amorphous Si4O5N2, reaction Si-N + H2 → Si-H + H-N of one molecule with one Si-N bond, at one 1.73 Å bond picked as typical, with the attacked Si bonded to 2 O and 2 N, and the leaving N to 3 Si at angles of 131° and 131° to the bond by r²SCAN+rVV10 (remark: not checked against measurements; a learned potential made the glass) → pre-reaction complex (PRC) formation energy from the free gas molecule and the empty glass host -0.13 eV
amorphous-phase GeSe, reaction Ge-Ge + H2S → Ge-SH + H-Ge of one molecule with one Ge-Ge bond, at one 2.5 Å bond picked for a low product and as typical, with the attacked Ge bonded to 3 Se and 1 Ge, and the leaving Ge to 4 Ge at angles of 82°, 107° and 112° to the bond by rev-vdW-DF2 on r²SCAN+rVV10 geometries (remark: not checked against measurements; a learned potential made the glass) → pre-reaction complex (PRC) formation energy from the free gas molecule and the empty glass host 0.83 eV
porous OSG (SiCOH) with CH3/Si = 2/3 (Si27C18O45H54 cell), reaction Si-CH3 + CH3OH → Si-OCH3 + CH4 of one molecule with one Si-CH3 bond, at one 1.85 Å bond picked for a low product, with the attacked Si bonded to 3 O and 1 C, and the leaving C to 3 H and 1 Si at angles of 111°, 111° and 112° to the bond by r²SCAN+rVV10 (remark: not checked against measurements; the glass is a bond-switching model) → pre-reaction complex (PRC) formation energy from the free gas molecule and the empty glass host -0.44 eV
amorphous-phase TeO2, reaction Te-O + H2O → Te-OH + H-O of one molecule with one Te-O bond, at one 2.13 Å bond picked for a low transition state, with the attacked Te bonded to 4 O, and the leaving O to 2 Te at an angle of 112° to the bond by r²SCAN+rVV10 (remark: not checked against measurements; a learned potential made the glass; other bonds change too) → pre-reaction complex (PRC) formation energy from the free gas molecule and the empty glass host -0.61 eV
hydrogenated a-SiC containing 42 atom % H (Si40C44H60 supercell), reaction Si-CH3 + CH3OH → Si-OCH3 + CH4 of one molecule with one Si-CH3 bond, at one 1.89 Å bond picked as typical, with the attacked Si bonded to 4 C, and the leaving C to 3 H and 1 Si at angles of 111°, 111° and 112° to the bond by rev-vdW-DF2 on r²SCAN+rVV10 geometries (remark: not checked against measurements; the glass is a bond-switching model) → pre-reaction complex (PRC) formation energy from the free gas molecule and the empty glass host 0.62 eV
amorphous-phase GeS2, reaction S-S + NH3 → S-NH2 + H-S of one molecule with one S-S bond, at one 2.05 Å bond picked for a low transition state and for a low product, with the attacked S bonded to 1 S and 1 Ge, and the leaving S to 1 S and 1 Ge at an angle of 104° to the bond by r²SCAN on r²SCAN+rVV10 geometries (remark: not checked against measurements; a learned potential made the glass; other bonds change too) → pre-reaction complex (PRC) formation energy from the free gas molecule and the empty glass host -1.34 eV
SiO2 glass of ordinary density modelled by the bond-switching method, reaction Si-O + HCl → Si-Cl + H-O of one molecule with one Si-O bond, at one 1.64 Å bond picked for a low transition state, with the attacked Si bonded to 4 O, and the leaving O to 2 Si at an angle of 113° to the bond by r²SCAN+rVV10 (remark: not checked against measurements; the glass is a bond-switching model) → pre-reaction complex (PRC) formation energy from the free gas molecule and the empty glass host -0.33 eV
amorphous-phase Al3O3N, reaction Al-O + H2 → Al-H + H-O of one molecule with one Al-O bond, at one 1.76 Å bond picked as typical, with the attacked Al bonded to 2 O and 2 N, and the leaving O to 3 Al at angles of 93° and 137° to the bond by PBE0-D3(BJ) on r²SCAN+rVV10 geometries (remark: not checked against measurements; a learned potential made the glass; the search is unsure in glasses with a metal) → pre-reaction complex (PRC) formation energy from the free gas molecule and the empty glass host 0.48 eV
borophosphosilicate glass (BPSG) with 3 B and 2 P atoms per 14 Si atoms (Si28B6P4O75 cell), reaction B-O + H2S → B-SH + H-O of one molecule with one B-O bond, at one 1.37 Å bond picked for a low transition state, with the attacked B bonded to 3 O, and the leaving O to 1 B and 1 Si at an angle of 127° to the bond by r²SCAN+rVV10 (remark: not checked against measurements; the glass is a bond-switching model) → pre-reaction complex (PRC) formation energy from the free gas molecule and the empty glass host -0.16 eV
amorphous La2Si2O7, reaction La-O + CH3OH → La-OCH3 + H-O of one molecule with one La-O bond, at one 2.74 Å bond picked as typical, with the attacked La bonded to 7 O, and the leaving O to 4 La at angles of 94°, 105° and 133° to the bond by r²SCAN+rVV10 (remark: not checked against measurements; a learned potential made the glass; other bonds change too; the search is unsure in glasses with a metal) → pre-reaction complex (PRC) formation energy from the free gas molecule and the empty glass host 1.42 eV
amorphous SiOₓ with x = 1.75 (modelled as Si40O70), reaction Si-O + H2 → Si-H + H-O of one molecule with one Si-O bond, at one 1.65 Å bond picked for a low transition state, with the attacked Si bonded to 2 O and 2 Si, and the leaving O to 2 Si at an angle of 146° to the bond by r²SCAN+rVV10 (remark: not checked against measurements; the glass is a bond-switching model) → pre-reaction complex (PRC) formation energy from the free gas molecule and the empty glass host -0.09 eV